Simulation summary

DFT-r2SCAN predicts that AgPd3Sc2 (space group #99) has a bulk modulus of 121 GPa.

DFT-r2SCAN gives Au5Cu3 (space group #107) a bulk modulus of 154 GPa.

PET-OMAD-S (machine-learned potential) gives In4Se8Sn (space group #160) a bulk modulus of 43 GPa.

DFT-PBEsol predicts that As3Be4Rb (space group #123) has a bulk modulus of 49 GPa.